DFT results

B2GP-PLYP-D3(BJ)//ωB97X-D3(BJ) gives the gas-phase ion-pair formation e⁻ + SiCl3(NSi2H6) → SiCl2(NSi2H6)⁺ + Cl⁻ + e⁻ (remark: not checked against measurements) a 0 K thermochemical threshold energy of 8.03 eV.
B2GP-PLYP-D3(BJ)//ωB97X-D3(BJ) gives ion-pair production in the gas phase (e + MoCl(NH2) → Mo(NH2)⁺ + Cl⁻ + e) (remark: not checked against measurements) a 0 K thermochemical threshold energy of 7.71 eV.
ωB97M-V//ωB97X-D3(BJ) gives the gas-phase dissociative electron attachment e⁻ + HfCl(OMe)3 → Hf(OMe)3 + Cl⁻ (remark: not checked against measurements) a 0 K thermochemical threshold energy of 1.86 eV.
r2SCAN-D4//ωB97X-D3(BJ) predicts that the gas-phase dissociative ionization e⁻ + ZnEtI → ZnI + C2H5⁺ + 2 e⁻ (remark: not checked against measurements) has a 0 K thermochemical threshold energy of 10.88 eV.
r2SCAN-D4//ωB97X-D3(BJ) gives SiH⁻ formation through loss of neutral NH2 in DEA to gaseous SiH(NH2) (remark: not checked against measurements) a 0 K thermochemical threshold energy of 2.89 eV.
CCSD(T)//ωB97X-D3(BJ) gives the gas-phase ion-pair formation e⁻ + Hdmap → CH3CH(CH2)OH⁺ (rearranged) + NMe2⁻ + e⁻ (parent molecule: 1-dimethylamino-2-propanol) (remark: not checked against measurements) a 0 K thermochemical threshold energy of 8.81 eV.
CCSD(T)//ωB97X-D3(BJ) predicts that the gas-phase dissociative electron attachment e⁻ + NbOCl2 → NbOCl + Cl⁻ (remark: not checked against measurements; some of this molecule's thresholds have a large triples correction) has a 0 K thermochemical threshold energy of 1.38 eV.
B2GP-PLYP-D3(BJ)//ωB97X-D3(BJ) predicts that the gas-phase dissociative electron attachment e⁻ + SiFClBrI → SiFBrI + Cl⁻ (remark: not checked against measurements) has a 0 K thermochemical threshold energy of 1.02 eV.